Calculated properties

- B diffusion along the Σ5(210)[001] symmetric tilt GB in bcc Mo: r²SCAN (remark: this method missed its lab check; may depend on the cell's width) energy difference between interstitial B and the most stable state of B there 0.03 eV
- B diffusion along the Rh(111)/O-terminated α-quartz SiO2(0001) coincidence interface, 13:4 coincidence cell, rotation angle 13.9°, SiO2 strained by -1.5% and -1.5%: r²SCAN (remark: this method missed its lab check; an idealized interface; metastable, as the host can rebuild around the defect; some host atoms leave their sites in the lowest form) energy difference between interstitial B and the most stable state of B there 0.58 eV